When a neutral tellurium-on-selenium antisite in TaZrSeTe3 [P3m1, no. 156] (24-atom host supercell) is calculated with rev-vdW-DF2, the density of states within about 0.4 eV of the Fermi level is 0.444 states/eV per atom.

We ran HSE06 hybrid DFT on the (111) surface of Na2PdH6 [Fm-3m] (4.2 Å film) and found that its distance between the film's outermost nuclei is 1.917 Å and its shortest distance between two atoms is 1.621 Å.

When a neutral barium-site vacancy (site 1 of 2) in NiBa3Sb2O9 [P-3m1, no. 164] (30-atom host supercell) is calculated with WC, the net spin moment of the cell is 6 μB and the largest spin moment on one atom is 1.777 μB.

We ran DFT (PBEsol) on magnesium cadmium telluride (Mg3CdTe4) [Pm-3m, no. 221] and found that its longitudinal speed of sound in a polycrystal is 4.071 km/s, its transverse speed of sound in a polycrystal is 2.308 km/s and its elastic Debye temperature is 257.3 K.

When Zr2Hf3S4Se6 [Cm, no. 8] is calculated with r²SCAN+D3(BJ), the volume is 24 Å³ per atom.

We ran r2SCAN meta-GGA on Pt4Co [I4/m] and found that its volume is 15 Å³ per atom.

We ran r2SCAN meta-GGA on a substitutional bismuth impurity at the tellurium site in Zn2Cd2Se3Te [C2, no. 5] (1 of 4 replaced) and found that its substitution energy is 2.3 eV.

We ran r²SCAN+D3(BJ)-ATM on magnesium cadmium zinc selenide (Mg2CdZnSe4) [P3m1, no. 156] (remark: doubtful: it includes the strain energy of another functional's geometry) and found that its formation energy is -1.1 eV per atom.

We ran HSE06 hybrid DFT on a substitutional rhodium impurity at the magnesium site in zincblende MgSe (with 12.5% rhodium) and found that its lattice constant a is 5.940 Å, its mean distance from the doped site to its 4 nearest neighbours is 2.547 Å and its change in volume per atom is -0.684 %.

Measurements on ZnCu2GeTe4 (stannite, I-42m) find a density of 6.067 g/cm³ (300 K, X-ray). We ran r2SCAN meta-GGA on ZnCu2GeTe4 [I-4, no. 82] and found that its lattice constant a is 6.023 Å, its lattice constant c is 11.99 Å, its density is 5.921 g/cm³, its mean distance to the nearest neighbour is 2.579 Å and its mean distance from Te to its 4 nearest neighbours is 2.605 Å.

We ran PBEsol+U on Ca substituting for Mg in MgSc2MnO6 [R-3] (1 in 4) and found that its net spin moment of the cell is 12 μB and its largest spin moment on one atom is 3.081 μB.

We ran r²SCAN+SOC on ScZr4N4 [I4/m] (remark: doubtful: it includes the strain energy of another functional's geometry) and found that its formation energy is -1.8 eV per atom.

When AuAgLa4Li2O4Se4 [I-42m, no. 121] is calculated with B1WC (remark: doubtful: it includes the strain energy of another functional's geometry), the energy of mixing from LiLa2AgO2Se2 and LiLa2AuO2Se2 in the P-4m2 structure is -0.250 meV/atom.

When the (11-20) face of Pd-Ni compound PdNi3 [R-3m, no. 166] (3.9 Å slab) is calculated with LDA+SOC, the magnetic moment is 0.6 μB per atom.

We ran HSE06 hybrid DFT on a neutral ruthenium-site vacancy (next to 2 Al, 3 Ni, 3 Ru and 6 Ti) in Ti-Ru-Ni-Al compound Ti2Ru2NiAl [P3m1, no. 156] (36-atom host supercell) and found that its density of states within about 0.4 eV of the Fermi level is 0.560 states/eV per atom.

We ran r2SCAN meta-GGA on Zn2SnGeN4 [Pc] and found that its mean distance from Ge to its 4 nearest neighbours is 1.869 Å and its mean distance from Sn to its 4 nearest neighbours is 2.063 Å.

When the (11-20) face of barium molybdenum fluoride (BaMoF6) [R-3m, no. 166] (11.2 Å slab) is calculated with HSE06 hybrid DFT, the ionization energy is 6.7 eV.

We ran HSE06 hybrid DFT on β-CdAg2I4 [I-42m, no. 121] and found that its theoretical band gap is 3.0 eV.

We ran HSE06 hybrid DFT on a substitutional gold impurity at the nickel site (site 4 of 4) in Mn-Fe-Ni compound MnFe2Ni3 [P4/mmm, no. 123] (with 16.7% gold) and found that its density of states within about 0.4 eV of the Fermi level is 0.436 states/eV per atom, its spin polarisation near the Fermi level is -55.71 %, its net spin moment of the cell is 24.04 μB and its largest spin moment on one atom is 4.004 μB.

We ran DFT (PBEsol) on the Ni-Cu-Al compound Ni2CuAl4 [R3m, no. 160] and found that its density of states within about 0.2 eV of the Fermi level is 0.451 states/eV per atom.

We ran HSEsol on the (10-10) face of hafnium iridium gallium germanide (Hf3Ir3GaGe2) [P-62m, no. 189] (22.5 Å slab) and found that its density of states within about 0.2 eV of the Fermi level is 0.329 states/eV per atom.

When the (11-20) surface of YbHg2 [P6/mmm] (9.7 Å film) is calculated with GAM (remark: doubtful), the density of states within about 0.2 eV of the Fermi level is 0.656 states/eV per atom.

We ran PET-OMat-S (machine-learned potential) on a 2D slab of PtHfSe2Te2 [Cm, no. 8] (1 layer thick) (remark: doubtful: it includes the strain energy of another functional's geometry) and found that its formation energy is -0.7 eV per atom.

We ran DFT (PBEsol) on HfCo2SiGe [Cmcm, no. 63] (remark: doubtful: it relaxed to a cell whose proportions differ from the given one's by over 8%) and found that its density of states within about 0.4 eV of the Fermi level is 0.616 states/eV per atom and its energy of mixing from Co2HfSi2 and Co2HfGe2 in the I4/mmm structure is 0.870 meV/atom.